Compound & Case & Functional & Remark & Result \\
\hline
rutile TiO₂ supercell (12 formula units) with 2 Mg and 4 Sb substituting for Ti atoms & lowest arrangement found, stress-free, space group Pmmn & HSE06 on r2SCAN+rVV10 geometries & not checked against measurements & calculated band-gap energy 3.8 eV \\
O-deficient, Ba-doped monoclinic Hf₀.₇₅Zr₀.₂₅O₂ (P21/c), 3.12% of cation sites holding Ba and 1.56% of O sites empty for charge neutrality & zero pressure, one Hf₂₃Zr₈BaO₆₃ SQS & HSE06 on r2SCAN+rVV10 geometries & not checked against measurements & calculated band-gap energy (counting any defect levels) 5.4 eV \\